C1 Cr4 N3 (space group Pmmm, No. 47) / DFT (PBEsol) / D(E) averaged from about 0.2 eV below to about 0.2 eV above E_F: 0.799 states/eV per atom / degree of spin polarisation around E_F: 35.63 %
CaAg (space group Cmcm), +1% biaxial strain in the (001) plane, other dimensions held / DFT (PBE) / calculated band-gap energy: 0.0 eV